First-principles data

compound  symmetry  case  method  remark  E_surf [J m-2]
NiAs2  C2/c  (100) surface, no spin  DFT-r2SCAN  -  0.62
Mg2Ni2H5  P4/mmm  (102) surface, no spin  DFT-PBEsol  -  0.78
FeGa  R-3m  (10-10) surface  DFT-r2SCAN  -  1.57
monoclinic Ag2CdSiS4 (10-1) surface  #7  -  r2SCAN+rVV10  -  0.55
MgCuP  F-43m  (311) surface  DFT-r2SCAN  may be polar  0.86
tetragonal Hf3GeO8 (001) surface  #121  -  r2SCAN+rVV10  -  1.64
hexagonal Zr2IrAl3 (10-10) surface  #194  -  DFT-r2SCAN  -  1.69
TiMn2 Laves phase (0001) surface  -  -  DFT-r2SCAN  -  2.55